Ru2Ge3 (P-4c2), +1.5% biaxial strain in the (001) plane, other dimensions held; LDA (remark: doubtful: the gap is so narrow that the bands may be inverted); hole conductivity effective mass (directional harmonic mean) 0.302 m_e
hexagonal TaSSe (P$\bar{6}$m2, hexagonal); r2SCAN; computed bandgap 0.00 eV; vs measured: TaSSe (phase not stated): band gap = 0 eV (a metal, no gap)
triclinic ordered Hg$_{0.5}$Zn$_{0.5}$PtF$_{6}$ (P$\bar{1}$, triclinic); PET-MAD-S 1.6 (machine-learned potential); K$_{0}$ 39 GPa
orthorhombic TiPtSi (Pnma, orthorhombic), (100) plane strained biaxially by -2.4%; MACE-MPA-0 (machine-learned potential); ΔE vs. the undeformed cell 18.23 meV atom⁻¹; average in-plane stress (tensile positive) -8.134 GPa
wurtzite magnesium telluride; PBEsol (remark: without LO-TO splitting); highest optical phonon frequency at Γ 261 cm⁻¹
CoAuSn8 (C222); PW91; average volume per atom 24.9 Å3/atom
trigonal Al$_{2}$GaNP$_{2}$ (P3m1, trigonal), at a pressure of 4.5 GPa; r2SCAN0; computed bandgap 1.20 eV
RbKPb2Cl6 (P4/mmm); LDA; theoretical density 3.761 g/cm³; average nearest-neighbour interatomic distance 2.972 Å; lattice parameter a 5.490 Å; cell length c 11.01 Å; average distance from the K site to its 12 nearest neighbors 3.871 Å
monoclinic Ge$_{5}$Si$_{9}$ (C2, monoclinic), (001) plane strained biaxially by +1.6%; GFN1-xTB (tight binding); ΔE vs. the undeformed cell 4.969 meV atom⁻¹; average in-plane stress (tensile positive) 2.137 GPa
Li4CuAsF3 (P6/mmm), at 4.5 GPa; revPBE; computed bandgap 0.00 eV
B5NP4 (Cm); PET-OMat-S (machine-learned potential) (remark: without LO-TO splitting); highest optical phonon frequency at Γ 892 cm⁻¹
hexagonal titanium diboride; r2SCAN (remark: without LO-TO splitting); highest optical phonon frequency at Γ 894 cm⁻¹
tetragonal Cu$_{2}$PbGeSe$_{4}$ (I$\bar{4}$, tetragonal); PBE (remark: doubtful: it includes the strain energy of another functional's geometry); enthalpy of formation -0.21 eV per atom
BaAl2HfO6 (P4/mmm); LDA (VWN); electron effective mass 0.53 m_e
Zr2WSiO8 (R3m), +1.5% uniaxial strain along [0001]; PBEsol; ΔE vs. the undeformed cell 1.148 meV atom⁻¹; uniaxial stress σ (positive in tension) 1.008 GPa
stannite Cu$_{2}$HgSiTe$_{4}$, +1.5% strain applied along the [110] axis; r2SCAN; mean strain normal to the load axis -0.450 %